Simulation summary

Compound, Space group, Case, Theory, Remark, Result
η-Sn4Au, Ccce, isolated Ga solute atom, r2SCAN, it replaces Sn; with a chemical potential of 0.0 eV for the replaced atom, solution energy relative to the elemental solute -0.05 eV
2H AlCu3 martensite, -, isolated Fe solute atom, r2SCAN, it replaces Cu; with a chemical potential of -0.07 eV for the replaced atom, solution energy relative to the elemental solute 0.55 eV
Ta9Ni2S6, P-62m, isolated Si solute atom, r2SCAN, it replaces Ni; with a chemical potential of -0.58 eV for the replaced atom, solution energy relative to the elemental solute -1.13 eV
NbO, Pm-3m, dilute Sn solute, r2SCAN, it replaces Nb; with a chemical potential of -0.38 eV for the replaced atom, solution energy relative to the elemental solute 2.77 eV
tungsten (W), -, isolated Hf solute atom, r2SCAN, it replaces W, solution energy relative to the elemental solute -0.13 eV; solution energy E_sol at solute saturation 0.37 eV; solute-induced volume change 3.5 Å³ per solute atom; strongest impurity–vacancy binding energy (vacancy on a neighbouring site) 0.14 eV
1T-vanadium diselenide, -, isolated Cu solute atom, r2SCAN+rVV10, it replaces V; with a chemical potential of -2.55 eV for the replaced atom, solution energy relative to the elemental solute 0.39 eV
MnScGe, P-62m, dilute germanium-site boron, r2SCAN, with a chemical potential of -1.44 eV for the replaced atom, solution energy relative to the elemental solute -0.48 eV
FeB-type TiSi, Pnma, dilute Ni solute, r2SCAN, it replaces Si; with a chemical potential of -0.59 eV for the replaced atom, solution energy relative to the elemental solute 0.31 eV
epsilon-Fe2N-type ditungsten carbide, -, isolated Cu solute atom, r2SCAN, it replaces W; with a chemical potential of 0.0 eV for the replaced atom, solution energy relative to the elemental solute 1.08 eV
δ-SnAu, -, isolated Ti solute atom, r2SCAN, it replaces Au; with a chemical potential of -0.21 eV for the replaced atom, solution energy relative to the elemental solute -0.18 eV
C40 tantalum disilicide, -, isolated Sr solute atom, r2SCAN, it replaces Ta; with a chemical potential of -1.38 eV for the replaced atom, solution energy relative to the elemental solute 3.92 eV
Ti2GeSi3, C2221, dilute Fe solute, r2SCAN, it replaces Ti; with a chemical potential of -1.54 eV for the replaced atom, solution energy relative to the elemental solute 0.57 eV
B1 zirconium nitride, -, dilute zirconium-site yttrium, r2SCAN, with a chemical potential of -2.72 eV for the replaced atom, solution energy relative to the elemental solute -2.65 eV
Ni3Sn4, C2/m, dilute Rh solute, r2SCAN, it replaces Ni; with a chemical potential of -0.42 eV for the replaced atom, solution energy relative to the elemental solute -1.00 eV
Bi3Te2S, P-3m1, dilute B solute on S's site, r2SCAN+rVV10, with a chemical potential of -0.75 eV for the replaced atom, solution energy relative to the elemental solute 3.34 eV
Ti6C2O, P42/mnm, dilute oxygen-site nitrogen, r2SCAN, with a chemical potential of -6.04 eV for the replaced atom, solution energy relative to the elemental solute -4.33 eV
HfCrP, Pnma, dilute Bi solute, r2SCAN, it replaces P; with a chemical potential of -2.32 eV for the replaced atom, solution energy relative to the elemental solute 2.04 eV
Mn6Ge2B, P-62m, isolated Se solute atom, r2SCAN, it replaces Ge; with a chemical potential of -0.48 eV for the replaced atom, solution energy relative to the elemental solute -0.49 eV
Sn2Cu4Sr, I4/mcm, isolated Zn solute atom, r2SCAN, it replaces Cu; with a chemical potential of 0.0 eV for the replaced atom, solution energy relative to the elemental solute 0.02 eV
211 MAX phase AlTi2C, -, isolated Ru solute atom, r2SCAN, it replaces Al; with a chemical potential of -0.83 eV for the replaced atom, solution energy relative to the elemental solute 0.39 eV
dimolybdenum carbide (Mo2C), Pbcn, dilute carbon-site fluorine, r2SCAN, with a chemical potential of -0.4 eV for the replaced atom, solution energy relative to the elemental solute 0.99 eV
In8PtCe2, P4/mmm, isolated Si solute atom, r2SCAN, it replaces In; with a chemical potential of -0.26 eV for the replaced atom, solution energy relative to the elemental solute 0.50 eV
monoclinic molybdenum ditelluride, -, isolated Ag solute atom, r2SCAN+rVV10, it replaces Te; with a chemical potential of -0.29 eV for the replaced atom, solution energy relative to the elemental solute 1.33 eV
alpha-dicobalt silicide, -, isolated Rh solute atom, r2SCAN, it replaces Co; with a chemical potential of 0.0 eV for the replaced atom, solution energy relative to the elemental solute -0.39 eV